DFT results

Compound & Space group & Case & Method & Remark & Result \\
\hline
Rh$_{3}$Nb & Pm$\bar{3}$m, #221 & (111) surface plane, 4.4 Å slab & mBEEF & doubtful: it includes the strain energy of another functional's geometry & surface energy γ 2.25 J m⁻² \\
Ag$_{3}$Pd$_{2}$Mg$_{4}$ & P$\bar{3}$m1, #164 & - & AM05 & - & calculated electronic band gap 0.00 eV \\
ordered Ga$_{0.875}$Al$_{0.125}$P & R3m, #160 & $\mathrm{V_{P}}^{0}$ defect (site 1 of 8), pure-element reservoirs, 48-atom supercell & DFT-PBEsol & - & formation energy E$_{f}$ 3.45 eV \\
HfCr$_{2}$CaO$_{6}$ & R3, #146 & $\mathrm{Sn_{Cr}}$ defect (site 1 of 2), 1 of 8 replaced & vdW-DF & doubtful: it includes the strain energy of another functional's geometry & substitutional energy 3.57 eV \\
Ag2GaAl4 & R-3m & Pb substituting for Ag, 1 in 8 & DFT (LDA) & doubtful: it includes the strain energy of another functional's geometry & substitutional energy 1.56 eV \\
Ba2InGa3O8 & R-3m & - & DFT (r2SCAN) & - & theoretical density 6.141 g cm⁻³; average nearest-neighbor distance 2.120 Å; length of lattice vector a 6.411 Å; c 16.56 Å; mean interatomic distance between indium and its 6 nearest neighbouring atoms 2.232 Å; mean interatomic distance between gallium and its 6 nearest neighbouring atoms 2.066 Å \\
SnTi$_{2}$ZrSe$_{8}$ & C2/m, #12 & - & DFT (LDA) & - & average DOS within approximately ±0.4 eV of the Fermi level 0.310 states/eV per atom \\
ordered Hf$_{0.5}$Ti$_{0.5}$Ir$_{2}$Ga & Cmmm, #65 & - & SOGGA & - & E$_{f}$ -0.81 eV/atom \\
In$_{3}$Au$_{4}$Sb$_{3}$ & P3m1, #156 & $\mathrm{Cd_{Au}}$ defect (site 3 of 4), with 8.33% cadmium & DFT (r2SCAN) & doubtful & average DOS within approximately ±0.4 eV of the Fermi level 0.347 states/eV per atom \\
Sr3MnN3 & P63/m & (0001) surface, 7.8 Å film & hybrid DFT (HSE06) & doubtful & calculated electronic band gap 0.43 eV \\
CoV$_{2}$BaO$_{8}$ & P$\bar{3}$, #147 & (10$\bar{1}$0) surface plane, 13.4 Å slab & DFT (r2SCAN) & doubtful: the cells may be in different spin or electronic states, so their differences needn't come from the stated change & surface energy γ 0.31 J m⁻² \\
Ga$_{5}$HfMg$_{2}$ & I4/mmm, #139 & - & PET-OMAD-S (machine-learned potential) & without LO-TO splitting & maximum zone-center phonon frequency (no LO-TO splitting) 317 1/cm \\
Cu$_{4}$Ag$_{5}$ & P$\bar{3}$m1, #164 & (10$\bar{1}$1) surface plane, 9.5 Å slab & hybrid DFT (HSE06) & - & calculated electronic band gap 0.00 eV \\
PtPd4Cu4 & I4/mmm & (100) surface, 8.0 Å film & DFT (r2SCAN) & - & work function Φ 4.83 eV \\
MoHf$_{5}$N$_{6}$ & P$\bar{6}$2m, #189 & - & hybrid DFT (HSE06) & - & calculated electronic band gap 0.00 eV \\
Bi2O2S & Pnnm & (001) surface, 7.6 Å film & hybrid DFT (HSE06) & - & electron affinity χ 2.96 eV \\